Computed values

Within r2SCAN, Ga5Zn2Mg5 in C2/m, #12 is found to have a Zn 3d electron count per atom (filled states) of 10, a centre of gravity of the occupied Zn 3d states with respect to the Fermi energy of -7.92 eV, a Ga 4s electron count per atom (filled states) of 1.5, a centre of gravity of the occupied Ga 4s states with respect to the Fermi energy of -6.37 eV, a Ga 4p electron count per atom (filled states) of 3.1 and a centre of gravity of the occupied Ga 4p states with respect to the Fermi energy of -3.10 eV.

SnTlCaNa in F-43m, #216 was studied in r2SCAN, where its Tl 6s electron count per atom (filled states) equals 1.8, its barycentre of the filled part of the Tl 6s band referenced to the valence band edge E_v equals -6.45 eV, its Tl 6p electron count per atom (filled states) equals 2.1, its barycentre of the filled part of the Tl 6p band referenced to the valence band edge E_v equals -1.84 eV, its Sn 5s electron count per atom (filled states) equals 1.6 and its barycentre of the filled part of the Sn 5s band referenced to the valence band edge E_v equals -6.72 eV.

LiNaPo in P4/nmm, #129 was studied in r2SCAN+rVV10, where its Po 6p electron count per atom (filled states) equals 5.3 and its barycentre of the filled part of the Po 6p band referenced to the valence band edge E_v equals -1.39 eV.

Within r2SCAN, CrHfN2 in I41/amd is found to have a Cr 3d electron count per atom (filled states) of 4.5, a centre of gravity of the occupied Cr 3d states with respect to the Fermi energy of -3.14 eV, a Hf 5d electron count per atom (filled states) of 2.2, a centre of gravity of the occupied Hf 5d states with respect to the Fermi energy of -5.34 eV, a N 2p electron count per atom (filled states) of 4.2 and a centre of gravity of the occupied N 2p states with respect to the Fermi energy of -5.48 eV.

Within r2SCAN, GaLaSr2O5 in Fmmm, #69 is found to have a Ga 4p electron count per atom (filled states) of 0.8, a barycentre of the filled part of the Ga 4p band referenced to the valence band edge E_v of -3.38 eV, an O 2p electron count per atom (filled states) of 5.1 and a barycentre of the filled part of the O 2p band referenced to the valence band edge E_v of -1.92 eV.

PtNi2V in I-4m2, #119 was studied in r2SCAN, where its V 3d electron count per atom (filled states) equals 3.9, its centre of gravity of the occupied V 3d states with respect to the Fermi energy equals -2.48 eV, its Ni 3d electron count per atom (filled states) equals 8.8, its centre of gravity of the occupied Ni 3d states with respect to the Fermi energy equals -1.94 eV, its Pt 5d electron count per atom (filled states) equals 8.9 and its centre of gravity of the occupied Pt 5d states with respect to the Fermi energy equals -4.46 eV.

Within r2SCAN+rVV10, BiSn2Y in P4/mmm, #123 is found to have a Bi 6s electron count per atom (filled states) of 1.8, a centre of gravity of the occupied Bi 6s states with respect to the Fermi energy of -11.26 eV, a Bi 6p electron count per atom (filled states) of 3.2 and a centre of gravity of the occupied Bi 6p states with respect to the Fermi energy of -3.20 eV.

Within r2SCAN, GaAu4La5 in P4/mmm, #123 is found to have a La 5d electron count per atom (filled states) of 2.2, a centre of gravity of the occupied La 5d states with respect to the Fermi energy of -2.34 eV, a La 4f electron count per atom (filled states) of 0.2, a centre of gravity of the occupied La 4f states with respect to the Fermi energy of -1.87 eV, an Au 5d electron count per atom (filled states) of 9.6 and a centre of gravity of the occupied Au 5d states with respect to the Fermi energy of -4.85 eV.

Sc6GeP2Te3 in C2/m, #12 was studied in r2SCAN, where its P 3p electron count per atom (filled states) equals 4.1, its centre of gravity of the occupied P 3p states with respect to the Fermi energy equals -3.47 eV, its Te 5s electron count per atom (filled states) equals 1.7, its centre of gravity of the occupied Te 5s states with respect to the Fermi energy equals -12.21 eV, its Te 5p electron count per atom (filled states) equals 4.7 and its centre of gravity of the occupied Te 5p states with respect to the Fermi energy equals -3.82 eV.

RhCrSbO6 in P42nm, #102 was studied in r2SCAN+U, where its Cr 3d electron count per atom (filled states) equals 4.0, its barycentre of the filled part of the Cr 3d band referenced to the valence band edge E_v equals -2.90 eV, its Rh 4d electron count per atom (filled states) equals 7.0, its barycentre of the filled part of the Rh 4d band referenced to the valence band edge E_v equals -3.32 eV, its Sb 5s electron count per atom (filled states) equals 0.7 and its barycentre of the filled part of the Sb 5s band referenced to the valence band edge E_v equals -9.22 eV.

Within r2SCAN, BiCaCsF6 in Imma, #74 is found to have a F 2p electron count per atom (filled states) of 5.7 and a barycentre of the filled part of the F 2p band referenced to the valence band edge E_v of -2.64 eV.

Within r2SCAN, VCr2Se4 in C2/m, #12 is found to have a Cr 3d electron count per atom (filled states) of 4.8, a barycentre of the filled part of the Cr 3d band referenced to the valence band edge E_v of -2.64 eV, a V 3d electron count per atom (filled states) of 3.8, a barycentre of the filled part of the V 3d band referenced to the valence band edge E_v of -1.42 eV, a Se 4p electron count per atom (filled states) of 4.6 and a barycentre of the filled part of the Se 4p band referenced to the valence band edge E_v of -3.53 eV.

AlIr5Sc4 in P4/mmm, #123 was studied in r2SCAN, where its Sc 3d electron count per atom (filled states) equals 1.9, its centre of gravity of the occupied Sc 3d states with respect to the Fermi energy equals -3.24 eV, its Ir 5d electron count per atom (filled states) equals 8.1, its centre of gravity of the occupied Ir 5d states with respect to the Fermi energy equals -3.37 eV, its Al 3p electron count per atom (filled states) equals 2.2 and its centre of gravity of the occupied Al 3p states with respect to the Fermi energy equals -4.83 eV.

Ba4FeRh2O9 in P321 was studied in r2SCAN+U, where its O 2p electron count per atom (filled states) equals 5.1 and its barycentre of the filled part of the O 2p band referenced to the valence band edge E_v equals -3.12 eV.

Pd3HfMg2 in Cmmm, #65 was studied in r2SCAN, where its Hf 5d electron count per atom (filled states) equals 3.0, its centre of gravity of the occupied Hf 5d states with respect to the Fermi energy equals -3.07 eV, its Pd 4d electron count per atom (filled states) equals 9.4 and its centre of gravity of the occupied Pd 4d states with respect to the Fermi energy equals -3.64 eV.

Within r2SCAN, Ga3ZnSr6 in P21/m, #11 is found to have a Zn 3d electron count per atom (filled states) of 10, a centre of gravity of the occupied Zn 3d states with respect to the Fermi energy of -7.14 eV, a Ga 4s electron count per atom (filled states) of 1.5, a centre of gravity of the occupied Ga 4s states with respect to the Fermi energy of -5.73 eV, a Ga 4p electron count per atom (filled states) of 3.1 and a centre of gravity of the occupied Ga 4p states with respect to the Fermi energy of -1.21 eV.

Within r2SCAN, NaLiAlTi(PO4)3 in C2 is found to have an O 2p electron count per atom (filled states) of 5.1 and a barycentre of the filled part of the O 2p band referenced to the valence band edge E_v of -3.02 eV.

CrInF4 in C2/c, #15 was studied in r2SCAN+U, where its In 5s electron count per atom (filled states) equals 1.7, its barycentre of the filled part of the In 5s band referenced to the valence band edge E_v equals -2.11 eV, its In 5p electron count per atom (filled states) equals 0.6, its barycentre of the filled part of the In 5p band referenced to the valence band edge E_v equals -4.30 eV, its Cr 3d electron count per atom (filled states) equals 3.9 and its barycentre of the filled part of the Cr 3d band referenced to the valence band edge E_v equals -4.17 eV.

Within r2SCAN, Ga10AgLa2 in I4/mmm, #139 is found to have a La 5d electron count per atom (filled states) of 2.0, a centre of gravity of the occupied La 5d states with respect to the Fermi energy of -2.91 eV, a La 4f electron count per atom (filled states) of 0.2, a centre of gravity of the occupied La 4f states with respect to the Fermi energy of -1.45 eV, an Ag 4d electron count per atom (filled states) of 9.6 and a centre of gravity of the occupied Ag 4d states with respect to the Fermi energy of -6.20 eV.

Al2Zn2Ag7 in Imm2, #44 was studied in r2SCAN, where its Ag 4d electron count per atom (filled states) equals 9.8, its centre of gravity of the occupied Ag 4d states with respect to the Fermi energy equals -5.38 eV, its Zn 3d electron count per atom (filled states) equals 10, its centre of gravity of the occupied Zn 3d states with respect to the Fermi energy equals -7.79 eV, its Al 3p electron count per atom (filled states) equals 2.9 and its centre of gravity of the occupied Al 3p states with respect to the Fermi energy equals -3.47 eV.

CdAg2SiO4 in I-4, #82 was studied in r2SCAN, where its Ag 4d electron count per atom (filled states) equals 9.9, its barycentre of the filled part of the Ag 4d band referenced to the valence band edge E_v equals -2.52 eV, its Cd 4d electron count per atom (filled states) equals 9.9, its barycentre of the filled part of the Cd 4d band referenced to the valence band edge E_v equals -7.83 eV, its Si 3p electron count per atom (filled states) equals 0.9 and its barycentre of the filled part of the Si 3p band referenced to the valence band edge E_v equals -5.06 eV.

Within r2SCAN+U, Ba3Cr2O7 in P-1 is found to have a Ba 5p electron count per atom (filled states) of 5.8, a barycentre of the filled part of the Ba 5p band referenced to the valence band edge E_v of -10.89 eV, a Cr 3d electron count per atom (filled states) of 4.0, a barycentre of the filled part of the Cr 3d band referenced to the valence band edge E_v of -3.11 eV, an O 2p electron count per atom (filled states) of 5.1 and a barycentre of the filled part of the O 2p band referenced to the valence band edge E_v of -2.56 eV.

Within r2SCAN, AgRh2La2 in Immm, #71 is found to have an Ag 4d electron count per atom (filled states) of 9.7 and a centre of gravity of the occupied Ag 4d states with respect to the Fermi energy of -5.22 eV.

GaZn3Ag4Ba2 in P-4m2, #115 was studied in r2SCAN, where its Ga 4s electron count per atom (filled states) equals 1.6, its centre of gravity of the occupied Ga 4s states with respect to the Fermi energy equals -5.95 eV, its Ga 4p electron count per atom (filled states) equals 2.9 and its centre of gravity of the occupied Ga 4p states with respect to the Fermi energy equals -2.17 eV.

CuPt2Nb in I4/mmm, #139 was studied in r2SCAN, where its Nb 4d electron count per atom (filled states) equals 4.2, its centre of gravity of the occupied Nb 4d states with respect to the Fermi energy equals -3.59 eV, its Pt 5d electron count per atom (filled states) equals 8.9, its centre of gravity of the occupied Pt 5d states with respect to the Fermi energy equals -4.43 eV, its Cu 3d electron count per atom (filled states) equals 9.7 and its centre of gravity of the occupied Cu 3d states with respect to the Fermi energy equals -3.29 eV.

Within r2SCAN, WIn2CeO8 in Cmmm, #65 is found to have a Ce 5d electron count per atom (filled states) of 1.3, a barycentre of the filled part of the Ce 5d band referenced to the valence band edge E_v of -3.06 eV, a Ce 4f electron count per atom (filled states) of 0.9, a barycentre of the filled part of the Ce 4f band referenced to the valence band edge E_v of -1.31 eV, an In 5s electron count per atom (filled states) of 0.5 and a barycentre of the filled part of the In 5s band referenced to the valence band edge E_v of -5.12 eV.

Within r2SCAN, half-Heusler CoTiSb is found to have a Ti 3d electron count per atom (filled states) of 2.9, a barycentre of the filled part of the Ti 3d band referenced to the valence band edge E_v of -1.47 eV, a Co 3d electron count per atom (filled states) of 8.1, a barycentre of the filled part of the Co 3d band referenced to the valence band edge E_v of -1.35 eV, a Sb 5s electron count per atom (filled states) of 1.5 and a barycentre of the filled part of the Sb 5s band referenced to the valence band edge E_v of -9.91 eV.

ZnAg2BaF6 in P21/c, #14 was studied in r2SCAN, where its Ag 4d electron count per atom (filled states) equals 9.9, its barycentre of the filled part of the Ag 4d band referenced to the valence band edge E_v equals -0.93 eV, its Ba 5p electron count per atom (filled states) equals 5.9, its barycentre of the filled part of the Ba 5p band referenced to the valence band edge E_v equals -10.73 eV, its Zn 3d electron count per atom (filled states) equals 10 and its barycentre of the filled part of the Zn 3d band referenced to the valence band edge E_v equals -3.77 eV.

Ba4AlSb4 in P42/nmc was studied in r2SCAN+rVV10, where its Ba 5p electron count per atom (filled states) equals 6.0, its centre of gravity of the occupied Ba 5p states with respect to the Fermi energy equals -13.20 eV, its Al 3p electron count per atom (filled states) equals 2.2, its Sb 5s electron count per atom (filled states) equals 1.7, its centre of gravity of the occupied Sb 5s states with respect to the Fermi energy equals -8.17 eV and its Sb 5p electron count per atom (filled states) equals 4.5.

Within r2SCAN+U, VNp2Ba3O9 in Cc, #9 is found to have a Ba 5p electron count per atom (filled states) of 5.9, a barycentre of the filled part of the Ba 5p band referenced to the valence band edge E_v of -12.65 eV, a Np 6d electron count per atom (filled states) of 1.6, a barycentre of the filled part of the Np 6d band referenced to the valence band edge E_v of -4.47 eV, a Np 5f electron count per atom (filled states) of 3.7 and a barycentre of the filled part of the Np 5f band referenced to the valence band edge E_v of -1.83 eV.

Within r2SCAN, K2Pd3NpS6 in Fmmm is found to have a K 3p electron count per atom (filled states) of 6.0, a barycentre of the filled part of the K 3p band referenced to the valence band edge E_v of -13.49 eV, a Pd 4d electron count per atom (filled states) of 8.8, a barycentre of the filled part of the Pd 4d band referenced to the valence band edge E_v of -2.57 eV, a Np 6d electron count per atom (filled states) of 2.5 and a Np 5f electron count per atom (filled states) of 3.9.

Au2SrF8 in I422, #97 was studied in r2SCAN, where its Au 5d electron count per atom (filled states) equals 8.6, its barycentre of the filled part of the Au 5d band referenced to the valence band edge E_v equals -2.69 eV, its F 2p electron count per atom (filled states) equals 5.6 and its barycentre of the filled part of the F 2p band referenced to the valence band edge E_v equals -2.80 eV.